Computed values

Calculations on the (111) surface of Cu3Ni (space group Pm-3m) (film thickness 8.2 Å) with BLYP yield a vacuum work function of 4.57 eV.